Calculated properties

When LuSbO4 [#15] is calculated with a learned potential, on a structure that the potential relaxed and DFT didn't, the V_MLIP (MLIP-relaxed geometry, not DFT-relaxed) is 11.67 A^3/atom, the MLIP formation energy (MLIP-relaxed structure, no DFT relaxation) is -2.636 eV per atom and the energy relative to competing phases from a machine-learning potential, on a geometry optimized with the potential but not with DFT is 99 meV/atom. When Sr2RuN3 [#71] is calculated with a learned potential, on a structure that the potential relaxed and DFT didn't, the V_MLIP (MLIP-relaxed geometry, not DFT-relaxed) is 15.64 A^3/atom, the MLIP formation energy (MLIP-relaxed structure, no DFT relaxation) is -0.328 eV per atom and the energy relative to competing phases from a machine-learning potential, on a geometry optimized with the potential but not with DFT is 119 meV/atom. We ran a learned potential, on a structure that the potential relaxed and DFT didn't on Mn2Co2B [Ibam] and found that its V_MLIP (MLIP-relaxed geometry, not DFT-relaxed) is 9.83 A^3/atom, its MLIP formation energy (MLIP-relaxed structure, no DFT relaxation) is -0.007 eV per atom and its energy relative to competing phases from a machine-learning potential, on a geometry optimized with the potential but not with DFT is 228 meV/atom. We ran a learned potential, on a structure that the potential relaxed and DFT didn't on Cs2MnI4 [I-42m] and found that its V_MLIP (MLIP-relaxed geometry, not DFT-relaxed) is 46.06 A^3/atom. We ran a learned potential, on a structure that the potential relaxed and DFT didn't on Li4CoO5 [#194] and found that its V_MLIP (MLIP-relaxed geometry, not DFT-relaxed) is 7.66 A^3/atom, its MLIP formation energy (MLIP-relaxed structure, no DFT relaxation) is -1.661 eV per atom and its energy relative to competing phases from a machine-learning potential, on a geometry optimized with the potential but not with DFT is 43 meV/atom. We ran a learned potential, on a structure that the potential relaxed and DFT didn't on Zr6RhGe2 [#189] and found that its V_MLIP (MLIP-relaxed geometry, not DFT-relaxed) is 19.79 A^3/atom, its MLIP formation energy (MLIP-relaxed structure, no DFT relaxation) is -0.667 eV per atom and its energy relative to competing phases from a machine-learning potential, on a geometry optimized with the potential but not with DFT is 55 meV/atom. We ran a learned potential, on a structure that the potential relaxed and DFT didn't on Ca6Ni23 [#225] and found that its V_MLIP (MLIP-relaxed geometry, not DFT-relaxed) is 14.05 A^3/atom, its MLIP formation energy (MLIP-relaxed structure, no DFT relaxation) is -0.055 eV per atom and its energy relative to competing phases from a machine-learning potential, on a geometry optimized with the potential but not with DFT is 44 meV/atom. When SrCoN [Cmcm] is calculated with a learned potential, on a structure that the potential relaxed and DFT didn't, the V_MLIP (MLIP-relaxed geometry, not DFT-relaxed) is 18.61 A^3/atom, the MLIP formation energy (MLIP-relaxed structure, no DFT relaxation) is -0.468 eV per atom and the energy relative to competing phases from a machine-learning potential, on a geometry optimized with the potential but not with DFT is 27 meV/atom. When Be2GaBS5 [P1] is calculated with a learned potential, on a structure that the potential relaxed and DFT didn't, the V_MLIP (MLIP-relaxed geometry, not DFT-relaxed) is 15.93 A^3/atom, the MLIP formation energy (MLIP-relaxed structure, no DFT relaxation) is -0.940 eV per atom and the energy relative to competing phases from a machine-learning potential, on a geometry optimized with the potential but not with DFT is 37 meV/atom. We ran a learned potential, on a structure that the potential relaxed and DFT didn't on CaGeN2 [#119] and found that its V_MLIP (MLIP-relaxed geometry, not DFT-relaxed) is 11.89 A^3/atom, its MLIP formation energy (MLIP-relaxed structure, no DFT relaxation) is -0.535 eV per atom and its energy relative to competing phases from a machine-learning potential, on a geometry optimized with the potential but not with DFT is 228 meV/atom. We ran a learned potential, on a structure that the potential relaxed and DFT didn't on FeBe2Al2 [#12] and found that its V_MLIP (MLIP-relaxed geometry, not DFT-relaxed) is 12.34 A^3/atom, its MLIP formation energy (MLIP-relaxed structure, no DFT relaxation) is 0.004 eV per atom and its energy relative to competing phases from a machine-learning potential, on a geometry optimized with the potential but not with DFT is 241 meV/atom. We ran a learned potential, on a structure that the potential relaxed and DFT didn't on Li3Cu5Al2Si2 [#115] and found that its V_MLIP (MLIP-relaxed geometry, not DFT-relaxed) is 12.41 A^3/atom, its MLIP formation energy (MLIP-relaxed structure, no DFT relaxation) is -0.200 eV per atom and its energy relative to competing phases from a machine-learning potential, on a geometry optimized with the potential but not with DFT is 25 meV/atom. We ran a learned potential, on a structure that the potential relaxed and DFT didn't on Be8AlC4N [#160] and found that its V_MLIP (MLIP-relaxed geometry, not DFT-relaxed) is 7.24 A^3/atom, its MLIP formation energy (MLIP-relaxed structure, no DFT relaxation) is -0.484 eV per atom and its energy relative to competing phases from a machine-learning potential, on a geometry optimized with the potential but not with DFT is 48 meV/atom. We ran a learned potential, on a structure that the potential relaxed and DFT didn't on Sm6MoTe2 [#189] and found that its V_MLIP (MLIP-relaxed geometry, not DFT-relaxed) is 28.32 A^3/atom, its MLIP formation energy (MLIP-relaxed structure, no DFT relaxation) is -0.680 eV per atom and its energy relative to competing phases from a machine-learning potential, on a geometry optimized with the potential but not with DFT is 166 meV/atom. We ran a learned potential, on a structure that the potential relaxed and DFT didn't on Li2Ca5B2N6 [#119] and found that its V_MLIP (MLIP-relaxed geometry, not DFT-relaxed) is 14.21 A^3/atom, its MLIP formation energy (MLIP-relaxed structure, no DFT relaxation) is -0.944 eV per atom and its energy relative to competing phases from a machine-learning potential, on a geometry optimized with the potential but not with DFT is 139 meV/atom. When Li2CoGaGe [#160] is calculated with a learned potential, on a structure that the potential relaxed and DFT didn't, the V_MLIP (MLIP-relaxed geometry, not DFT-relaxed) is 12.98 A^3/atom, the MLIP formation energy (MLIP-relaxed structure, no DFT relaxation) is -0.294 eV per atom and the energy relative to competing phases from a machine-learning potential, on a geometry optimized with the potential but not with DFT is 57 meV/atom.